First-principles data

We ran ωB97M-V/SMD//B3LYP-D4 on the aqueous cleavage of the Si-O bond of Si(OH)2-O in the ring Si(OH)2O(Si(OH)2O) (a cluster model of strained SiO2) by H3PO4 (extra explicit waters: 3, etchant: 1 M, mechanism: associative) (remark: this method missed its lab check) and found that its ΔG for forming the first intermediate, an adduct, from the separate reactants at 25 °C is -0.6 kJ/mol and its relative free energy of the product complex (PC) at 25 °C, with the sum of the isolated reactants set to zero is -78.0 kJ/mol.

We ran ωB97M-V/C-PCM//B3LYP-D4 on the reaction in which H$_{2}$O$_{2}$ in water oxidizes the germanium–tin bond of the GeSn model cluster GeF$_{3}$-SnH$_{3}$ (microsolvated by 3 additional H2O, c(etchant) = 1 mol/L, oxidation in multiple steps) (remark: this method missed its lab check) and found that its ΔG for forming the first intermediate, an adduct, from the separate reactants at 25 °C is 24.3 kJ/mol, its Gibbs energy of the second transition state relative to the separated reactants (Sn-O forms, Ge-Sn breaks and Ge-O breaks, 25 °C) is 76.4 kJ/mol, its ΔG(separated reactants → intermediate 2) at 25 °C (bond cleavage with no replacement) is 26.5 kJ/mol, its Gibbs energy of the third transition state relative to the separated reactants (Sn-O forms and Sn-O breaks, 25 °C) is 47.5 kJ/mol and its Gibbs free energy of INT3 relative to separated reactants (bond broken, nothing in its place, 25 °C) is 39.4 kJ/mol.